TiSi2Se6 (space group P-31m) / MS1 / energy of formation: -0.36 eV/atom
ScPt2Zn3 (space group P6/mmm), +0.5% biaxial strain in the (0001) plane / HSE06 / density of states within about 0.2 eV of the Fermi level: 0.498 states/eV per atom / energy relative to the unstrained cell: 0.489 meV/atom / mean in-plane stress, positive in tension: 0.972 GPa
TiZr4 (space group #87) / HSEsol / lowest optical phonon at the zone centre (negative if imaginary): 83.36 cm⁻¹
Cs2KInBr4 (space group #10) / LDA / energy of formation: -1.69 eV/atom